Formula, Symmetry, System, Theory, Remark, Result
diamond cubic Si, Fd-3m, "Pd on Si's site, net spin 0 μB at charge +2 and 1 μB at charge +1", DD-r2SCAN, such values missed their lab check, "vertical emission energy for radiative capture of an electron by the defect in charge state +2 0.99 eV; vertical excitation energy from the VBM to the defect level, initial charge state +2 0.16 eV"
amorphous In-Ga-Zn-O (In:Ga:Zn = 2:1:1), -, "In atom (with a share of the trapped electrons; neighbours O at 2.06, 2.08 and 2.18 Å; nearest metal In at 2.81 Å; 1.26 Å from the defect) at an O vacancy (charge 0; the missing O was bonded to 2 In and 2 Zn; nearest metals In at 1.3 Å, In at 1.8 Å, Zn at 2.3 Å, Zn at 2.7 Å and Ga at 3.5 Å)", DFT (r2SCAN), not checked against measurements; a learned potential made the glass; includes a lasting rearrangement of the glass; with the core hole its sign may differ, In 1s BE shift (initial state only) vs. mean In BE of the defect-free film 0.27 eV; initial-state ΔBE(In 1s) vs. the same atom without the defect 0.37 eV
Al(N(CH3)2)2Cp adsorbed on Al-terminated RuAl(100), -, -, rev-vdW-DF2, -, shortest Al(adsorbate)–Al(surface) bond length 2.42 Å; shortest adsorbate-to-substrate Al–Ru bond distance 2.60 Å; shortest adsorbate-to-substrate N–Al bond distance 2.11 Å; shortest adsorbate-to-substrate C–Al bond distance 2.11 Å; d_Al–N of the adsorbed species 1.95 Å; d_C–N of the adsorbed species 1.48 Å
InGaZnO4, P2/m, "interstitial Be, with its cations ordered, in the lowest form on its migration path", DFT (r2SCAN), a rival form or path lies close; not checked against measurements, "lowest diagonal component of the elastic dipole tensor in its principal axes, for charge state +2 and a Fermi level at the valence band edge (positive if it swells the crystal) -2.0 eV; intermediate principal value of the force dipole tensor (elastic dipole, positive for dilation of the crystal) in the +2 charge state, EF at the valence band top 4.1 eV; largest principal value of the elastic dipole tensor in charge state +2 with the Fermi level at the VBM (positive for lattice expansion) 24.1 eV"